Computed values

zinc-blende indium phosphide, point defect Va_In^{0}, 32-atom cell
functional: DFT (r2SCAN)
remark: doubtful: the moment doesn't fit the electron count, so bands are partly filled on this k-mesh
net spin magnetization integrated over the cell: 1.889 μ_B
highest spin magnetic moment among all atomic sites: 0.236 μ_B

hexagonal magnesium sulfide in P6_3mc, point defect Mg_i^{0}, 64-atom cell, S-rich
functional: PET-OMat-S (machine-learned potential)
defect formation energy: 5.41 eV